Calculated properties

r²SCAN on r²SCAN+rVV10 geometries run on (101) face of alpha-cristobalite SiO2 carrying 4.9 hydroxyls per square nanometre as single silanols, surface O atom (bonded to Si, and to Sb of the adsorbate; 0.4 Å below the adsorbate-free surface's top heavy atom) beside the adsorbed product of the step O-Sb(NMe2)2* + H → O-Sb(NMe2)(NMeCH2)* + H2 (earlier: Sb(NMe2)3 binds at O-H and loses NMe2 as HNMe2), at a coverage of 0.61/nm² (remark: the product may have lower forms; less sure, as electrons probably drifted into a level that the hole pulls down) finished: Bader charge of O with the core hole (hole charge included) = -0.86 e